Calculations on Si2GeSn in Cm with PBEsol yield a mean atomic volume of 23.7 A^3/atom. With PBE+D3(BJ), we obtain for ReMo3S8 in Pmm2, no. 25 a mean atomic volume of 17.1 A^3/atom. With PBEsol, we obtain for TiNbN2 in P3m1, no. 156 a mean atomic volume of 12.3 A^3/atom. Calculations on ordered GeS0.25Se0.75 in Pm, no. 6 (-2% (001) biaxial strain) with rev-vdW-DF2 yield a mean atomic volume of 22.2 A^3/atom. Calculations on AlScTa2O8 in P2 with SevenNet-l3i5+D3(BJ) (machine-learned potential) yield a mean atomic volume of 11.0 A^3/atom. Calculations on AlLaMgO4 in I4mm, no. 107 with MACE-MPA-0 (machine-learned potential) yield a mean atomic volume of 12.6 A^3/atom. Calculations on ordered Sn0.125Si0.875 in P3m1, no. 156 with GFN1-xTB (tight binding) yield a mean atomic volume of 23.1 A^3/atom. With PBEsol, we obtain for PbCs2O3 in Cmc2_1, no. 36 (at p = 4 GPa) a mean atomic volume of 20.5 A^3/atom. With PET-MAD-S 1.6 (machine-learned potential), we obtain for zinc blende tin monocarbide in F-43m, no. 216 a mean atomic volume of 16.1 A^3/atom. With PBE, we obtain for Ga4NiCo8Nb3 in Pm-3m, no. 221 a mean atomic volume of 12.8 A^3/atom. Calculations on AlAgAs2P2 in C2, no. 5 with PBEsol yield a mean atomic volume of 20.4 A^3/atom. Calculations on ordered Ga0.4In0.6As in R3m, no. 160 with r2SCAN+D3(BJ) yield a mean atomic volume of 25.8 A^3/atom.